First-principles data

GFN1-xTB (tight binding) run on GaAlP2 (Cm), +2.4% uniaxial strain along [010], other dimensions held finished: E_strain = 4.668 meV atom⁻¹, stress along the uniaxial loading direction (positive for tension) = 2.776 GPa
AM05 run on SrMgO2 (P4/mmm) finished: electron effective mass = 0.27 m_0
DFT-PBEsol run on YAu2 (No. 139), constrained to the ScAu2 lattice finished: mean distance to the closest neighbouring atom = 2.868 Å, average Y-site bond length (10 nearest neighbors) = 2.879 Å
PET-OMat-S (machine-learned potential) run on Li2Mn3TaO8 (No. 12) finished: lowest zone-centre optic mode frequency (negative when imaginary) = -182.5 1/cm
r2SCAN+rVV10 run on ZrNbF6 (No. 225) (remark: doubtful) finished: density of electronic states g(E) within roughly 0.4 eV on either side of the Fermi level = 0.827 states/eV per atom
DFT-r2SCAN run on dialuminum trisulfide (Al2S3) (No. 167) finished: average volume per atom = 17.2 Å³/atom
DFT-HSE06 run on ordered Ge0.125Si0.875 (No. 6) finished: calculated electronic band gap = 0.94 eV
DFT-r2SCAN run on ordered Ta0.5Nb0.5N (No. 25) finished: density of electronic states g(E) within roughly 0.2 eV on either side of the Fermi level = 0.043 states/eV per atom